First-principles data

We ran PBEsol on HSE06 bands + SOC on Sn2GeSi (P-4m2) (at 8 GPa) and found that its electron mobility parallel to c at 300 K is 2070 cm²/(V s).
When BaGeP2 (I-42d) is calculated with PBEsol on HSE06 bands + SOC (remark: doubtful), the electron mobility parallel to c at 300 K is 105.4 cm²/(V s).
We ran PBEsol on HSE06 bands + SOC on AlSiS (R-3m) (remark: doubtful) and found that its electron mobility parallel to c at 300 K is 48.52 cm²/(V s) and its μ_e,⊥(300 K) along the strain-plane normal is 48.52 cm²/(V s).